Simulation summary

an O vacancy with added 2 H near the interface of amorphous La2O3 on amorphous SiO2, 6.0 Å into the amorphous SiO2 from interface 1; TASK (remark: one site in one model; a metastable level in HSE06; the passivant doesn't stay bonded at the defect; the defect moves or rebonds away from this site; includes a wider rearrangement of the stack; its rebonding leaves an atom further out short of a bond; an unsure charge correction; the same calculation in HSE06 missed its lab check); ε(+4/+3) − E$_{VBM}$, a-La$_{2}$O$_{3}$ 0.34 eV